DFT results

c-BAs, scandium atom occupying a boron lattice site, spin magnetic moments of 1 and 0 μB in charge states +1 and 0, respectively
functional: r2SCAN + one-dimensional multiphonon theory with HSE06 coupling
remark: it has rearranged away from the named sites; one charge would lose its carrier to a band; such values missed their lab check badly, and real capture can be far faster
direct multiphonon hole capture cross-section at 300 K, charge state 0: 9.5e-17 cm²

ordered Hf₀.₅Zr₀.₅O₂ (space group Pc), hydrogen–tantalum defect pair (Hᵢ–Ta_Hf), N↑ − N↓ equivalent to 1 μB at q = -1 and 0 μB at q = -2, higher-lying local minimum at q = -1
functional: r2SCAN + one-dimensional multiphonon theory with HSE06 coupling
remark: such values missed their lab check badly, and real capture can be far faster
direct non-radiative multiphonon capture cross-section for electrons at 300 K, defect initially in charge state -1: 8.4e-17 cm²

diamond cubic Si (space group Fd-3m), Zn on Si's site next to interstitial Cr, net spin 3 μB at charge +1 and 4 μB at charge 0
functional: r2SCAN + one-dimensional multiphonon theory with HSE06 coupling
remark: from an extrapolated curve; other routes probably dominate; such values missed their lab check badly, and real capture can be far faster
direct non-radiative multiphonon capture cross-section for electrons at 300 K, defect initially in charge state +1: 3e-22 cm²

monoclinic Ga₂O₃, vanadium atom occupying a gallium lattice site, 6-fold O-coordinated Ga site, mean distance 2.00 Å, total magnetic moment 1 μB for q = +1 and 2 μB for q = 0
functional: HISS + one-dimensional multiphonon theory with HSE06 coupling
remark: the host also self-traps holes; other routes probably dominate; such values missed their lab check badly, and real capture can be far faster
direct multiphonon hole capture cross-section at 300 K, charge state 0: 1.2e-22 cm²

4H-SiC, vacancy–nitrogen defect pair (V_Si–N_C), hk pair with h on the C sublattice and k on the Si sublattice, net magnetic moment 2 μB when the charge is -1 and 1 μB when it is -2
functional: r2SCAN + one-dimensional multiphonon theory with HSE06 coupling
remark: other routes probably dominate; such values missed their lab check badly, and real capture can be far faster
direct multiphonon hole capture cross-section at 300 K, charge state -2: 7.2e-24 cm²

zinc-blende GaAs, vacancy–tellurium defect pair (V_As–Te_As), spin magnetic moments of 0 and 1 μB in charge states +2 and +1, respectively
functional: DD-r2SCAN + one-dimensional multiphonon theory with HSE06 coupling
remark: one charge is never the lowest (negative U); one vibration describes it poorly; such values missed their lab check badly, and real capture can be far faster
direct multiphonon hole capture cross-section at 300 K, charge state +1: 1.7e-15 cm²

wurtzite GaN, vacancy–magnesium defect pair (V_Ga–Mg_Ga), N↑ − N↓ equivalent to 0 μB at q = 0 and 1 μB at q = -1, higher-lying local minimum at q = -1
functional: HISS + one-dimensional multiphonon theory with HSE06 coupling
remark: from an extrapolated curve; other routes probably dominate; such values missed their lab check badly, and real capture can be far faster
direct multiphonon hole capture cross-section at 300 K, charge state -1: 1e-18 cm²

rutile TiO2 (space group P42/mnm), Cu on Ti's site, net spin 4 μB at charge +1 and 3 μB at charge 0
functional: HSE06 + one-dimensional multiphonon theory
remark: the same atoms are lower as another defect; depends on the cell's size; the host also self-traps holes; from an extrapolated curve; such values missed their lab check badly, and real capture can be far faster
direct multiphonon hole capture cross-section at 300 K, charge state 0: 3.2e-16 cm²
direct multiphonon hole capture cross-section at 150 K, charge state 0: 4.1e-17 cm²
direct multiphonon hole capture cross-section at 450 K, charge state 0: 8.2e-16 cm²
hole trapping coefficient at 300 K via direct multiphonon emission, trap charge state 0 prior to capture: 2.3e-09 cm³/s
apparent activation energy Eσ for hole capture at charge 0, from the cross-section near 300 K: 0.07 eV

Si2N2O (space group Cmc21), P on Si's site, net spin 1 μB at charge -2 and 0 μB at charge -3, in a metastable form at charge -2
functional: HSE06 + one-dimensional multiphonon theory
remark: it has rearranged away from the named sites; one charge is never the lowest (negative U); other routes probably dominate; the repulsion is overstated; such values missed their lab check badly, and real capture can be far faster
direct non-radiative multiphonon capture cross-section for electrons at 300 K, defect initially in charge state -2: 6.5e-23 cm²
direct non-radiative multiphonon capture cross-section for electrons at 150 K, defect initially in charge state -2: 1.1e-24 cm²
direct non-radiative multiphonon capture cross-section for electrons at 450 K, defect initially in charge state -2: 4.1e-22 cm²
direct multiphonon electron capture coefficient at 300 K for the defect in charge state -2: 1.1e-15 cm³/s
activation energy of the electron capture cross-section near 300 K, charge state -2: 0.13 eV

cubic Mg1 O1 (space group Fm3̄m), rhodium atom occupying a magnesium lattice site, spin magnetic moments of 1 and 2 μB in charge states 0 and -1, respectively
functional: HISS + one-dimensional multiphonon theory with HSE06 coupling
remark: the carrier changes its orbital on the way; depends on where the coupling is taken; such values missed their lab check badly, and real capture can be far faster
direct non-radiative multiphonon capture cross-section for electrons at 300 K, defect initially in charge state 0: 1.8e-19 cm²

monoclinic HfO₂, hydrogen–tungsten defect pair (Hᵢ–W_Hf), N↑ − N↓ equivalent to 2 μB at q = +1 and 1 μB at q = 0, higher-lying local minimum at q = +1
functional: DD-r2SCAN + one-dimensional multiphonon theory with HSE06 coupling
remark: the carrier changes its orbital on the way; one vibration describes it poorly; the host also self-traps holes; such values missed their lab check badly, and real capture can be far faster
direct multiphonon hole capture cross-section at 300 K, charge state 0: 3.8e-18 cm²

rutile SnO2 (space group P42/mnm), Mn on Sn's site, net spin 3 μB at charge 0 and 4 μB at charge -1
functional: HSE06 + one-dimensional multiphonon theory
remark: the carrier changes its orbital on the way; such values missed their lab check badly, and real capture can be far faster
direct non-radiative multiphonon capture cross-section for electrons at 300 K, defect initially in charge state 0: 1.2e-16 cm²
direct non-radiative multiphonon capture cross-section for electrons at 150 K, defect initially in charge state 0: 7.9e-17 cm²
direct non-radiative multiphonon capture cross-section for electrons at 450 K, defect initially in charge state 0: 1.7e-16 cm²
direct multiphonon electron capture coefficient at 300 K for the defect in charge state 0: 2.9e-09 cm³/s
activation energy of the electron capture cross-section near 300 K, charge state 0: 0.02 eV

InGaZnO4 (space group P2/m), Sn on Ga's site next to a vacancy of Ga, with its cations ordered, net spin 1 μB at charge -1 and 0 μB at charge -2
functional: DD-r2SCAN + one-dimensional multiphonon theory with HSE06 coupling
remark: one charge is never the lowest (negative U); such values missed their lab check badly, and real capture can be far faster
direct non-radiative multiphonon capture cross-section for electrons at 300 K, defect initially in charge state -1: 2.7e-19 cm²

zinc-blende ZnSe (space group F-43m), Ge on Zn's site, net spin 1 μB at charge +1 and 0 μB at charge 0
functional: DD-r2SCAN + one-dimensional multiphonon theory with HSE06 coupling
remark: from an extrapolated curve; other routes probably dominate; such values missed their lab check badly, and real capture can be far faster
direct non-radiative multiphonon capture cross-section for electrons at 300 K, defect initially in charge state +1: 1.6e-18 cm²

corundum (Al₂O₃), aluminum interstitial, spin magnetic moments of 1 and 0 μB in charge states +2 and +1, respectively
functional: HISS + one-dimensional multiphonon theory with HSE06 coupling
remark: one charge is never the lowest (negative U); from an extrapolated curve; near or past the s-wave limit, so it only shows fast capture; such values missed their lab check badly, and real capture can be far faster
direct non-radiative multiphonon capture cross-section for electrons at 300 K, defect initially in charge state +2: 1.6e-12 cm²

wurtzite BeO, fluorine atom occupying an oxygen lattice site, spin magnetic moments of 0 and 1 μB in charge states -1 and -2, respectively
functional: HISS + one-dimensional multiphonon theory with HSE06 coupling
remark: one charge is never the lowest (negative U); such values missed their lab check badly, and real capture can be far faster
direct non-radiative multiphonon capture cross-section for electrons at 300 K, defect initially in charge state -1: 3.5e-21 cm²

zinc-blende InP (space group F-43m), Pt on In's site, net spin 2 μB at charge +1 and 3 μB at charge 0
functional: HISS + one-dimensional multiphonon theory with HSE06 coupling
remark: the spin is unsure; from an extrapolated curve; such values missed their lab check badly, and real capture can be far faster
direct multiphonon hole capture cross-section at 300 K, charge state 0: 1.4e-14 cm²

wurtzite AlN (space group P6₃mc), arsenic atom occupying a nitrogen lattice site, spin magnetic moments of 2 and 1 μB in charge states +2 and +1, respectively
functional: DD-r2SCAN + one-dimensional multiphonon theory with HSE06 coupling
remark: the spin is unsure; from an extrapolated curve; other routes probably dominate; such values missed their lab check badly, and real capture can be far faster
direct multiphonon hole capture cross-section at 300 K, charge state +1: 2.2e-21 cm²

tetragonal SrTiO3 (space group I4/mcm), Re on Ti's site, net spin 0 μB at charge +3 and 1 μB at charge +2
functional: HISS + one-dimensional multiphonon theory with HSE06 coupling
remark: depends on the cell's size; may include a distortion of the host itself; from an extrapolated curve; other routes probably dominate; such values missed their lab check badly, and real capture can be far faster
direct non-radiative multiphonon capture cross-section for electrons at 300 K, defect initially in charge state +3: 7.4e-16 cm²

cubic Sc₂O₃, magnesium atom occupying a scandium lattice site, Sc sublattice position coordinated by 6 O atoms, mean separation 2.12 Å, total spin magnetization 1 μB (charge state 0), 0 μB (charge state -1), metastable state of the 0 defect
functional: DD-r2SCAN + one-dimensional multiphonon theory with HSE06 coupling
remark: the same atoms are lower as another defect; from an extrapolated curve; near or past the s-wave limit, so it only shows fast capture; such values missed their lab check badly, and real capture can be far faster
direct multiphonon hole capture cross-section at 300 K, charge state -1: 3.9e-13 cm²

monoclinic ZrO₂, gold atom occupying a zirconium lattice site, N↑ − N↓ equivalent to 1 μB at q = -2 and 0 μB at q = -3, higher-lying local minimum at q = -2
functional: HISS + one-dimensional multiphonon theory with HSE06 coupling
remark: it has rearranged away from the named sites; one vibration describes it poorly; the host also self-traps holes; other routes probably dominate; depends on where the coupling is taken; such values missed their lab check badly, and real capture can be far faster
direct multiphonon hole capture cross-section at 300 K, charge state -3: 1.2e-21 cm²

β-Si₃N₄, phosphorus–phosphorus defect pair (P_Si–P_Si), N↑ − N↓ equivalent to 1 μB at q = +1 and 0 μB at q = 0, higher-lying local minimum at q = +1
functional: HISS + one-dimensional multiphonon theory with HSE06 coupling
remark: it has rearranged away from the named sites; one charge is never the lowest (negative U); from an extrapolated curve; other routes probably dominate; depends on where the coupling is taken; such values missed their lab check badly, and real capture can be far faster
direct non-radiative multiphonon capture cross-section for electrons at 300 K, defect initially in charge state +1: 4.4e-22 cm²

hafnon (HfSiO₄), nickel atom occupying a hafnium lattice site, spin magnetic moments of 3 and 2 μB in charge states -1 and -2, respectively
functional: HISS + one-dimensional multiphonon theory with HSE06 coupling
remark: a real capture probably passes through an excited state; other routes probably dominate; such values missed their lab check badly, and real capture can be far faster
direct multiphonon hole capture cross-section at 300 K, charge state -2: 2.2e-20 cm²

zinc-blende ZnS (space group F-43m), Sc on Zn's site, net spin 0 μB at charge +1 and 1 μB at charge 0
functional: HSE06 + one-dimensional multiphonon theory
remark: other routes probably dominate; such values missed their lab check badly, and real capture can be far faster
direct non-radiative multiphonon capture cross-section for electrons at 300 K, defect initially in charge state +1: 1.3e-19 cm²
direct non-radiative multiphonon capture cross-section for electrons at 150 K, defect initially in charge state +1: 3.1e-19 cm²
direct non-radiative multiphonon capture cross-section for electrons at 450 K, defect initially in charge state +1: 7.4e-20 cm²
direct multiphonon electron capture coefficient at 300 K for the defect in charge state +1: 3.4e-12 cm³/s
activation energy of the electron capture cross-section near 300 K, charge state +1: -0.04 eV